Calculated properties

Si(nPr)(OMe)3 adsorbed on hydroxylated monoclinic HfO2(-111), with 2.3 terminal OH and 2.3 bridging OH per nm², coverage 0.76 per nm², intact
functional: r2SCAN+rVV10
min. d(O–Hf), adsorbate O to surface Hf: 2.14 Å
min. d(Si–O), adsorbate Si to surface O: 1.73 Å
minimum H-bond length, surface O-H···O (H···acceptor distance): 1.64 Å
largest change in Si-O bond length on adsorption: 0.221 Å
largest change in Si-C bond length on adsorption: 0.039 Å